* a-InGaZnO4 at a low density of 5.53 g/cm³, In atom (neighbours O at 2.07, 2.07, 2.15, 2.16 and 2.29 Å; nearest metal Ga at 2.91 Å; 2.43 Å from the defect) at an O vacancy (charge +1; the missing O was bonded to 3 In; nearest metals In at 2.1 Å, In at 2.3 Å, In at 2.4 Å, Ga at 3.6 Å and Zn at 3.7 Å): HSE06 on r2SCAN geometries (remark: a learned potential made the glass; this form is never the stable one in HSE06) s-channel spin population in the atom's projector augmented-wave sphere 0.004 electrons, spin-up minus spin-down p occupancy of the atom's PAW sphere 0.002 electrons, net spin of d character in the atom's projector augmented-wave sphere 0.002 electrons